{"formula": "ZnV2O6", "sg": "C2221", "experimental value": "ZnV2O6 (C2): density 4.38 g/cm³ (single crystal, X-ray density)", "xc": "r2SCAN+U", "D_calc [g cm⁻³]": 2.01, "decomposition energy (negative if stable) [meV/atom]": 24}